DFT results

crystal  space group  method  result
Zr2PdIn  P4/mmm, #123  r2SCAN  interband ε2 (0.5 eV) 72; interband ε2 (0.75 eV) 42; interband ε2 (1 eV) 31; interband ε2 (1.25 eV) 24; interband ε2 (1.5 eV) 20; interband ε2 (2 eV) 15
V2Mn3Ga3  Immm, #71  r2SCAN  interband ε2 (3 eV) 20; interband ε2 (5 eV) 10